GGA-PBEsol run on MgAg6Cl8 (Fm-3m) finished: bulk elastic modulus = 47 GPa
SevenNet-0 (machine-learned potential) run on HfTiN2 (P4/mmm) finished: bulk elastic modulus = 284 GPa
PET-MAD-S 1.6 (machine-learned potential) run on SrMg2N2 (P-3m1) finished: bulk elastic modulus = 95 GPa
PET-OMat-S (machine-learned potential) run on RuNiPt₂ intermetallic (P4/mmm) finished: bulk elastic modulus = 239 GPa
PET-OMat-S (machine-learned potential) run on Be3HgS2Se2 (R3m) finished: bulk elastic modulus = 66 GPa
GGA-PBEsol run on Ru2P (Fm-3m) finished: bulk elastic modulus = 271 GPa
DFT-LDA run on B1 MgTe, relaxed from P3121 finished: bulk elastic modulus = 53 GPa
GGA-PBEsol run on Ti₃Ga intermetallic (Fm-3m) finished: bulk elastic modulus = 123 GPa
optB88-vdW run on Mo3WS8 (Imm2) finished: bulk elastic modulus = 58 GPa
PET-OMat-S (machine-learned potential) run on Co₂Ni₆Si₃Ge (P3m1) finished: bulk elastic modulus = 202 GPa
GGA-PBEsol run on Mg2Zn2S3Se (P3m1), on the lattice of Cd2Zn2S3Se finished: bulk elastic modulus = 52 GPa
PET-OMAD-S (machine-learned potential) run on aluminum scandium gallium nitride AlSc₂GaN₄ (C2/m) finished: bulk elastic modulus = 226 GPa